Calculated properties

Within PBE0-D3(BJ)//ωB97X-D3(BJ), the gas-phase ligand exchange SiBr4 + Si2H6 → SiHBr3 + SiH3SiH2Br (remark: not checked against measurements) is found to have a reaction enthalpy at 298 K of -5.1 kJ/mol.
the gas-phase reaction cyclo[CH2CH2CH2CH2CH2CH2CHCH] → cyclo[CH2CH2CH2CHCH2CH2CHCH] + H was studied in rev-vdW-DF2//PBE0-D3(BJ) (remark: not checked against measurements), where its reaction enthalpy at 298 K equals 378.2 kJ/mol.
Within ωB97M(2)//PBE0-D3(BJ), the gas-phase reaction BH2(NMe2) → BH3 + MeN=CH2 (remark: not checked against measurements) is found to have a reaction enthalpy at 298 K of 261.7 kJ/mol.
Within PBE0-D3(BJ), the gas-phase reaction BiH2(OEt) → BiH3 + MeCHO (remark: not checked against measurements) is found to have a reaction enthalpy at 298 K of 60.4 kJ/mol and a reaction entropy at 298 K and 1 bar of 156 J/(mol K).
Within ωB97M-V//ωB97X-D3(BJ), the gas-phase ligand-exchange reaction Ta(CH$_3$)$_3$Cl$_2$ + BH$_3$ → TaH(CH$_3$)$_2$Cl$_2$ + BH$_2$CH$_3$ (remark: not checked against measurements) is found to have a reaction enthalpy at 298 K of -19.6 kJ/mol, a Gibbs energy of reaction at 100 °C and 1 bar of -30.6 kJ/mol, a Gibbs energy of reaction at 200 °C and 1 bar of -33.8 kJ/mol, a Gibbs energy of reaction at 300 °C and 1 bar of -37.0 kJ/mol and a Gibbs energy of reaction at 400 °C and 1 bar of -40.2 kJ/mol.
Within PW6B95-D3(BJ)//ωB97X-D3(BJ), the gas-phase protolysis Ti(N(CH3)2)4 + N2H4 → Ti(N(CH3)2)3(NH2NH) + HN(CH3)2 (remark: the same calculation in ωB97M-V missed its lab check on transition metals' reaction enthalpies) is found to have a reaction enthalpy at 298 K of -12.2 kJ/mol.
Within ωB97M-V//ωB97X-D3(BJ), the gas-phase ligand-exchange reaction HfF$_4$ + Al(CH$_3$)$_2$Cl → HfClF$_3$ + Al(CH$_3$)$_2$F (remark: not checked against measurements) is found to have a reaction enthalpy at 298 K of -1.2 kJ/mol, a Gibbs energy of reaction at 100 °C and 1 bar of -6.3 kJ/mol, a Gibbs energy of reaction at 200 °C and 1 bar of -7.5 kJ/mol, a Gibbs energy of reaction at 300 °C and 1 bar of -8.8 kJ/mol and a Gibbs energy of reaction at 400 °C and 1 bar of -10.0 kJ/mol.
Within PBE0-D3(BJ)//ωB97X-D3(BJ), the gas-phase silylation Ni(acac)2 + SiH4 → Ni(SiH3)(acac) + Hacac (Hacac: acetylacetone (enol), acac: acetylacetonate) (remark: not checked against measurements; a ground state's spin is unsure) is found to have a reaction enthalpy at 298 K of 134.9 kJ/mol.
Within ωB97M(2)//PBE0-D3(BJ), the gas-phase reaction PH3 → PH + H2 (remark: not checked against measurements) is found to have a reaction enthalpy at 298 K of 235.1 kJ/mol.
the gas-phase reaction AsF3 + NH3 → AsF2(NH2) + HF was studied in ωB97M-V//PBE0-D3(BJ) (remark: not checked against measurements), where its reaction enthalpy at 298 K equals 44.9 kJ/mol, its Gibbs energy of reaction at 298 K and 1 bar equals 42 kJ/mol, its Gibbs energy of reaction at 500 K and 1 bar equals 40 kJ/mol and its Gibbs energy of reaction at 700 K and 1 bar equals 37 kJ/mol.
Within ωB97M(2)//PBE0-D3(BJ), the gas-phase reaction GeMe3(OtBu) → GeMe3(OH) + Me2C=CH2 (remark: not checked against measurements) is found to have a reaction enthalpy at 298 K of 59.2 kJ/mol.
Within PBE0-D3(BJ)//ωB97X-D3(BJ), the gas-phase protolysis TaF5 + CH3OH → Ta(CH3O)F4 + HF (remark: the same calculation in ωB97M-V missed its lab check on transition metals' reaction enthalpies) is found to have a reaction enthalpy at 298 K of 6.3 kJ/mol.
the gas-phase reaction SiMeCl3 + H2O → SiMeCl2(OH) + HCl was studied in ωB97M(2)//PBE0-D3(BJ), where its reaction enthalpy at 298 K equals -17.5 kJ/mol.
Within ωB97M-V//ωB97X-D3(BJ), the gas-phase ligand exchange MoCl5 + SiH(CH3)3 → MoHCl4 + SiCl(CH3)3 (remark: not checked against measurements) is found to have a reaction enthalpy at 298 K of -70.1 kJ/mol, a Gibbs energy of reaction at 100 °C and 1 bar of -74.6 kJ/mol, a Gibbs energy of reaction at 200 °C and 1 bar of -75.6 kJ/mol, a Gibbs energy of reaction at 300 °C and 1 bar of -76.6 kJ/mol and a Gibbs energy of reaction at 400 °C and 1 bar of -77.5 kJ/mol.
Within ωB97M(2)//PBE0-D3(BJ), the gas-phase reaction BH2(NiPr2) → BH3 + iPrN=CMe2 (remark: not checked against measurements) is found to have a reaction enthalpy at 298 K of 230.9 kJ/mol.
the gas-phase reaction Pt(dmap)2 + H2O → Pt(OH)(dmap) + Hdmap (dmap: 1-dimethylamino-2-propoxo) was studied in ωB97M(2)//PBE0-D3(BJ) (remark: not checked against measurements), where its reaction enthalpy at 298 K equals 201.7 kJ/mol.
the gas-phase reaction Al(CH3CH(CH3)O)Cl2 → AlCl2 + CH3CH(CH3)O was studied in CCSD(T)//PBE0-D3(BJ) (remark: not checked against measurements), where its reaction enthalpy at 298 K equals 485.3 kJ/mol.
the gas-phase reaction MoO2Br2 + SiF(OH)(OSiH3)2 → MoO2(OSiF(OSiH3)2)Br + HBr (second reactant: a molecular model of a silanol beside a fluoride; surface modeled: silica) was studied in ωB97M-V//ωB97X-D3(BJ) (remark: not checked against measurements), where its reaction enthalpy at 298 K equals 5.2 kJ/mol, its Gibbs energy of reaction at 100 °C and 1 bar equals 26.9 kJ/mol, its Gibbs energy of reaction at 200 °C and 1 bar equals 32.8 kJ/mol, its Gibbs energy of reaction at 300 °C and 1 bar equals 38.7 kJ/mol and its Gibbs energy of reaction at 400 °C and 1 bar equals 44.5 kJ/mol.
the gas-phase reaction Hf(OMe)4 + H2S → Hf(OMe)3(SH) + MeOH was studied in CCSD(T)//PBE0-D3(BJ) (remark: not checked against measurements), where its reaction enthalpy at 298 K equals 38.5 kJ/mol.
Within CCSD(T)//ωB97X-D3(BJ), the gas-phase ligand-exchange reaction ScCl$_3$ + SiH$_3$N(CH$_3$)$_2$ → Sc(N(CH$_3$)$_2$)Cl$_2$ + SiH$_3$Cl (remark: not checked against measurements) is found to have a reaction enthalpy at 298 K of 39.0 kJ/mol.
the gas-phase reaction WO2Cl2 → WOCl2 + O was studied in PBE0-D3(BJ) (remark: not checked against measurements; a ground state's spin is unsure), where its reaction enthalpy at 298 K equals 659.9 kJ/mol and its reaction entropy at 298 K and 1 bar equals 160 J/(mol K).
Within CCSD(T)//PBE0-D3(BJ), the gas-phase reaction ZrI3 → ZrI2 + I (remark: not checked against measurements; a ground state's spin is unsure) is found to have a reaction enthalpy at 298 K of 363.6 kJ/mol.
Within optB88-vdW//PBE0-D3(BJ), the gas-phase reaction Pt(CH3)2(cod) → Pt(CH3)2 + cod (cod: 1,5-cyclooctadiene) (remark: not checked against measurements) is found to have a reaction enthalpy at 298 K of 211.9 kJ/mol.
Within PBE0-D3(BJ)//ωB97X-D3(BJ), the gas-phase oxidative addition Ir(MeCp) + H2O → IrH(MeCp)(OH) (remark: the same calculation in ωB97M-V missed its lab check on transition metals' reaction enthalpies; strong spin-orbit coupling is left out) is found to have a reaction enthalpy at 298 K of -270.7 kJ/mol.
Within ωB97M(2)//PBE0-D3(BJ), the gas-phase reaction SiCl3OH → SiCl2OH + Cl (remark: not checked against measurements) is found to have a reaction enthalpy at 298 K of 469.8 kJ/mol.
the gas-phase reaction ZrI4 + HF → ZrFI3 + HI was studied in ωB97M-V//PBE0-D3(BJ) (remark: not checked against measurements), where its reaction enthalpy at 298 K equals -38.8 kJ/mol, its Gibbs energy of reaction at 298 K and 1 bar equals -46 kJ/mol, its Gibbs energy of reaction at 500 K and 1 bar equals -52 kJ/mol and its Gibbs energy of reaction at 700 K and 1 bar equals -59 kJ/mol.
Within r2SCAN+rVV10//PBE0-D3(BJ), the gas-phase reaction SiCl3OC(CH3)(CHC(CH3)(O)) → SiCl3OC(CH3)(CHC(CH2)(O)) + H (remark: not checked against measurements) is found to have a reaction enthalpy at 298 K of 363.3 kJ/mol.
the gas-phase reaction cod → cyclo[CH2CH2CHCHCH2CHCHCH] + H (cod: 1,5-cyclooctadiene) was studied in r2SCAN-D4//PBE0-D3(BJ) (remark: not checked against measurements), where its reaction enthalpy at 298 K equals 326.8 kJ/mol.
the gas-phase reaction MgF2 + H2O → MgF(OH) + HF was studied in r2SCAN-D4//PBE0-D3(BJ) (remark: not checked against measurements), where its reaction enthalpy at 298 K equals 58.0 kJ/mol.
Within ωB97M(2)//PBE0-D3(BJ), the gas-phase reaction LaH3 + H2O → LaH2(OH) + H2 (remark: not checked against measurements) is found to have a reaction enthalpy at 298 K of -188.9 kJ/mol.
the gas-phase reaction Ru(dmpd)2 → Ru(CH3C(CH2)CHC(CH2)CH2) + CH3C(CH2)CH2C(CH2)CH3 (dmpd: 2,4-dimethylpentadienyl) was studied in optB88-vdW//PBE0-D3(BJ) (remark: not checked against measurements), where its reaction enthalpy at 298 K equals 392.3 kJ/mol.
Within PBE0-D3(BJ), the gas-phase reaction TaF4(OtBu) → TaF4(OH) + Me2C=CH2 (remark: not checked against measurements) is found to have a reaction enthalpy at 298 K of 90.6 kJ/mol and a reaction entropy at 298 K and 1 bar of 180 J/(mol K).